Computed values

[ωB97X-D3(BJ)] gaseous Ga(allyl)Me⁻, singlet, anion of: (allyl)(methyl)gallium: zero-point energy = 2.796 eV
[HSE06 ΔSCF on r2SCAN geometries] In-Zn-O in the amorphous phase (In:Zn at. ratio 1:2), In atom (neighbours O at 2.03, 2.12, 2.18 and 2.24 Å; H at 1.86 Å; nearest metal Zn at 2.83 Å; 1.86 Å from the defect) at an O vacancy holding one H (charge +1; as H on metal; the missing O was bonded to 4 In; nearest metals In at 1.9 Å, In at 2.2 Å, In at 2.5 Å, Zn at 2.9 Å and In at 2.9 Å) (remark: not checked against measurements; a learned potential made the glass; without the cell's charged background, about 0.2 eV higher per unit of positive charge): core-level In 3d binding-energy shift (relative to its element's mean in the defect-free film) = 0.18 eV
[optB88-vdW//rev-vdW-DF2] Mo(110) with adsorbed CCHCHC (remark: the same calculation in rev-vdW-DF2 missed its lab check): formation energy (against CH4(g) and H2(g)) = 3.06 eV
[r2SCAN on HSE06 geometries] α-quartz SiO2 (P3221), N on O's site, charge 0, spin 1/2, about C1 symmetry, nucleus: N with 2 Si at 1.70 to 1.71 Å, part of the defect and with the most spin: quadrupole coupling eQVzz/h of ¹⁴N = 5.80 MHz, net spin on the atom (in its Voronoi cell) = 0.866 electrons
[ωB97M-V//ωB97X-D3(BJ)] gas-phase dissociation AlMe2(hfac)⁻ → AlMe2 + hfac⁻, hfac: hexafluoroacetylacetonato (remark: not checked against measurements): dissociation energy at 0 K = 4.36 eV
[harmonic transition-state theory on RPBE//rev-vdW-DF2] HCOOH* → HCOO* + H* on EtCp-precovered Ru(0001) (1.3 EtCp/nm²), 1.59 nm² of surface per periodic cell: log10 of the forward rate constant in s⁻¹ (200 °C) = 10.3, log10 of the forward rate constant in s⁻¹ (300 °C) = 10.7, log10 of the forward rate constant in s⁻¹ (400 °C) = 11.1, log10 of the backward rate constant in s⁻¹ (300 °C, per site at unit coverages) = 4.5
[a mean-field microkinetic model on rev-vdW-DF2 (worse than guessing on published processes)] thermal ALD of CoSi2 on Si-terminated CoSi2(111) from Co(iPr-amd)2, then SiCl4, then H2, doses: 10 Pa for 2 s then 100 Pa for 10 s then 100 Pa for 10 s, with 5 s purges, iPr-amd: N,N'-diisopropylacetamidinate (remark: this model missed its lab check; growth from the precursor alone may be false; the precursor already loosens a ligand as it lands; the model has no sink for the precursor's carbon, so any that stays limits growth; saturation is unsure, as dense layers rebuild the surface; no growth of CoSi2, with solid C favoured; that may be false, as this functional puts deposition too far uphill): net Co growth per cycle (100 °C) = 0.00 atoms/nm², net Si growth per cycle (100 °C) = 0.00 atoms/nm²
[RPBE//r2SCAN+rVV10] SnF4(001), reaction Sn* + 4 F* → Sn vacancy + SnF4(g) at a top Sn atom (originally bonded to 6 F), 1.65 nm² cell (remark: not checked against measurements): desorption energy of the etch product = 1.47 eV